| compound | system | method | remark | electronic reaction energy [eV] | reaction free energy with each gas at 1 bar (200 °C) [eV] | reaction free energy with each gas at 1 bar (300 °C) [eV] | reaction free energy with each gas at 1 bar (400 °C) [eV] |
|---|---|---|---|---|---|---|---|
| WCl6(gas) + 2 NH3(gas) → W(solid) + N2(gas) + 6 HCl(gas) | - | RPBE//rev-vdW-DF2 | this method missed its lab check, putting depositions too far uphill | 2.36 | -0.92 | -1.47 | -2.03 |
| the reaction Ru(tmm)(CO)3(g) + 6 AlH3(N(CH3)3)(g) → RuAl6(s) + 6 N(CH3)3(g) + 4/3 CH3CHCH2(g) + 3 CO(g) + 8 H2(g) | tmm: trimethylenemethane | r2SCAN+rVV10//rev-vdW-DF2 | this method missed its lab check, putting depositions too far uphill | -0.28 | -7.58 | -9.01 | -10.46 |
| reaction Ni(acac)2(g) + CH3CH2OH(g) → Ni(s) + 2 Hacac(g) + CH2CHOH(g) | Hacac: acetylacetone (enol), acac: acetylacetonate | r2SCAN+rVV10//rev-vdW-DF2 | this method missed its lab check, putting depositions too far uphill | 1.07 | 0.05 | -0.13 | -0.31 |
| reaction 4 TiCpCl3(g) + 2 SiH4(g) → TiSi2(s) + 3 TiCl4(g) + 26/3 C2H2(g) + 8/3 CH4(g) | - | optB88-vdW//rev-vdW-DF2 | this method missed its lab check, putting depositions too far uphill | 17.92 | 11.06 | 9.72 | 8.38 |